Task: estimate the r2SCAN+rVV10 result for RbPrSe4 in No. 5 (remark: 4f moments left out).
Answer: magnetic moment per atom 0.00 Bohr magnetons per atom